* monoclinic (P21/c) Hf0.75Zr0.25O2 with Ge on 3.12% of the cation sites, stress-free, one quasi-random Hf23Zr8GeO64 cell: r2SCAN+rVV10 mean Born dynamical charge of Ge 4.45 e, mean Born dynamical charge of Hf 5.15 e, mean Born dynamical charge of Zr 5.24 e, mean Born dynamical charge of O -2.58 e